Calculated properties

At the GGA-PBE level, Mn2Co3Ge [P63/mmc] shows a calculated VBM–CBM gap of 0.00 eV.